According to hybrid DFT (HSE06), YScAu₂Ge₂ (P3m1, No. 156) has a mean density of states in a window of roughly ±0.2 eV centred on EF of 0.212 states/eV per atom.

At the PBEsol+D3(BJ) level, BaAuIn₃ (I4mm, No. 107) (+2% isotropic strain within the (110) plane) shows a mean density of states in a window of roughly ±0.2 eV centred on EF of 0.415 states/eV per atom.

At the DFT (r2SCAN) level, ErTeF (P4/nmm, No. 129) shows a mean density of states in a window of roughly ±0.2 eV centred on EF of 1.909 states/eV per atom, a spin polarization around the Fermi energy of -75.78 % and a largest atomic spin magnetic moment of 2.654 μB.

According to LAK, Sr2ScO4 (I4/mmm) (remark: doubtful: the average over energy may be far from the value at the Fermi level itself, and can even change the other way) has a mean density of states in a window of roughly ±0.2 eV centred on EF of 1.250 states/eV per atom.

At the DFT (r2SCAN) level, orthorhombic OsB₂ ((001)-plane biaxial strain: +2%, cell clamped out of plane) shows a mean density of states in a window of roughly ±0.2 eV centred on EF of 0.189 states/eV per atom, an orientationally averaged unscreened plasma frequency of 4.458 eV, a (ρλ)_avg over directions of 16.47 10⁻¹⁶ Ω m², a strain energy of 16.25 meV/atom and a mean in-plane stress σ∥ (positive = tensile) of 13.53 GPa.

At the DFT (PBEsol) level, MgRuSn (Pmmm, No. 47) shows a mean density of states in a window of roughly ±0.2 eV centred on EF of 0.471 states/eV per atom, a mean Fermi velocity ⟨vF⟩ of 6.431 10⁵ m/s, a G_VRH of 54.72 GPa, a Young's modulus (Voigt–Reuss–Hill average) of 139.1 GPa, a polycrystalline Poisson's ratio ν (Hill average) of 0.271 and a polycrystalline P-wave velocity of 5.097 km/s.

According to DFT (PBEsol), CaZn₂Al₂ (I4/mmm, No. 139) has a mean density of states in a window of roughly ±0.2 eV centred on EF of 0.349 states/eV per atom, an orientationally averaged unscreened plasma frequency of 6.263 eV, a bare in-plane plasma frequency ωp,ab of 6.376 eV, a ħω_p,c of 6.029 eV, a (ρλ)_avg over directions of 11.60 10⁻¹⁶ Ω m² and a resistivity–mean free path product in the basal plane of 11.38 10⁻¹⁶ Ω m².

At the hybrid DFT (HSE06) level, NbWV2Ge2 (P4mm) shows a mean density of states in a window of roughly ±0.2 eV centred on EF of 0.524 states/eV per atom.

At the DFT (r2SCAN) level, Ag₃InAl₆ (P3̄m1, No. 164) (remark: doubtful) shows a mean density of states in a window of roughly ±0.2 eV centred on EF of 0.309 states/eV per atom.

At the DFT (LDA) level, InAl₂P₂Bi (P3m1, No. 156) (at the lattice parameters of InAl₂P₂Sb) shows a mean density of states in a window of roughly ±0.2 eV centred on EF of 0.225 states/eV per atom.

According to OFR2, V₂WRh (P4/mmm, No. 123) has a mean density of states in a window of roughly ±0.2 eV centred on EF of 1.093 states/eV per atom.

According to hybrid DFT (HSE06), Ni₃Zn₃Si (R3̄m, No. 166) (remark: doubtful) has a mean density of states in a window of roughly ±0.2 eV centred on EF of 0.325 states/eV per atom.

According to DFT (r2SCAN), Ga₃AlN₂Sb₂ (P3m1, No. 156) has a mean density of states in a window of roughly ±0.2 eV centred on EF of 0.220 states/eV per atom.

According to DFT (PBEsol), Ba2SrMg (P4/mmm) has a mean density of states in a window of roughly ±0.2 eV centred on EF of 1.259 states/eV per atom, a mean Fermi velocity ⟨vF⟩ of 2.429 10⁵ m/s, a G_VRH of 8.17 GPa, a Young's modulus (Voigt–Reuss–Hill average) of 20.24 GPa, a c11 of 23.32 GPa and a c12 of 6.01 GPa.

According to DFT (LDA), Ba₂AuCu (P4/mmm, No. 123) has a mean density of states in a window of roughly ±0.2 eV centred on EF of 0.853 states/eV per atom.

According to MS-PBEl, W₂IrNi (P4/mmm, No. 123) has a mean density of states in a window of roughly ±0.2 eV centred on EF of 0.831 states/eV per atom and a mean Fermi velocity ⟨vF⟩ of 4.092 10⁵ m/s.

At the DFT (r2SCAN) level, CaY₃Pt₄Zn₂ (C2, No. 5) (at the lattice parameters of CaY₃Pt₄Cd₂) shows a mean density of states in a window of roughly ±0.2 eV centred on EF of 0.505 states/eV per atom.

According to DFT (r2SCAN), NbCu₂Ag (P4/mmm, No. 123) has a mean density of states in a window of roughly ±0.2 eV centred on EF of 0.592 states/eV per atom, a mean Fermi velocity ⟨vF⟩ of 4.798 10⁵ m/s, an orientationally averaged unscreened plasma frequency of 5.935 eV, a bare in-plane plasma frequency ωp,ab of 6.591 eV, a ħω_p,c of 4.334 eV and a (ρλ)_avg over directions of 8.504 10⁻¹⁶ Ω m².

At the BEEF-vdW level, TiWCu (P4/nmm, No. 129) shows a mean density of states in a window of roughly ±0.2 eV centred on EF of 0.538 states/eV per atom.

According to MS2, Sc2SeS (R3m) has a mean density of states in a window of roughly ±0.2 eV centred on EF of 0.187 states/eV per atom and a mean Fermi velocity ⟨vF⟩ of 2.850 10⁵ m/s.

At the hybrid DFT (HSE06) level, V₃S₂ (I4/mmm, No. 139) (at the lattice parameters of Ta₃S₂) shows a mean density of states in a window of roughly ±0.2 eV centred on EF of 0.777 states/eV per atom.

According to BEEF-vdW, ZrMoSe₃Te (P3m1, No. 156) (under 4 GPa) has a mean density of states in a window of roughly ±0.2 eV centred on EF of 0.535 states/eV per atom.

According to AM05, WNb₃C₄ (P6̄m2, No. 187) has a mean density of states in a window of roughly ±0.2 eV centred on EF of 0.727 states/eV per atom.

At the MGGAC level, MoAs₂ (C2/m, No. 12) shows a mean density of states in a window of roughly ±0.2 eV centred on EF of 0.323 states/eV per atom.

According to HSEsol+SOC, Zr₃RhSi₃Ge₂ (P6̄2m, No. 189) (at the lattice parameters of Zr₃RhGa₃Ge₂) has a mean density of states in a window of roughly ±0.2 eV centred on EF of 0.483 states/eV per atom.

At the rSCAN level, IrSe2 (P42/mnm) shows a mean density of states in a window of roughly ±0.2 eV centred on EF of 1.125 states/eV per atom.

According to WC, C40 VSi₂ (P6₂22, No. 180) (uniaxial [112̄0] strain of +2.4%, laterally clamped) has a mean density of states in a window of roughly ±0.2 eV centred on EF of 0.571 states/eV per atom.

According to r²SCAN+D3(BJ), Hf₄AlP (I422, No. 97) has a mean density of states in a window of roughly ±0.2 eV centred on EF of 0.333 states/eV per atom.

At the hybrid DFT (HSE06) level, CdBi2SiN4 (I-42m) (at 10 GPa) shows a mean density of states in a window of roughly ±0.2 eV centred on EF of 0.051 states/eV per atom.

According to hybrid DFT (HSE06), MoPt2-type VPt2 (Immm) has a mean density of states in a window of roughly ±0.2 eV centred on EF of 0.488 states/eV per atom and a mean Fermi velocity ⟨vF⟩ of 6.576 10⁵ m/s.

At the WC level, NbNi₃ (Pm3̄m, No. 221) shows a mean density of states in a window of roughly ±0.2 eV centred on EF of 2.034 states/eV per atom and a mean Fermi velocity ⟨vF⟩ of 1.516 10⁵ m/s.

At the DFT (LDA) level, Zn₂ZrN₂ (P3̄m1, No. 164) (at the lattice parameters of Mg₂ZrN₂) shows a mean density of states in a window of roughly ±0.2 eV centred on EF of 0.131 states/eV per atom.